1. Ba₃FeSbO₇ [#107], at a temperature of 300 K: r²SCAN+U median free path (heat carriers) 33 nm, median speed (heat carriers) 2.6 km/s, median lifetime (heat carriers) 13 ps
2. Sr₂Cu₂SeSF₂ [#99]: r2SCAN (remark: signs depend on the cell's orientation) electrons' part of the Pockels coefficient (r51) 0.00 pm/V, electrons' part of the Pockels coefficient (r33) -0.17 pm/V, electrons' part of the Pockels coefficient (r13) 0.00 pm/V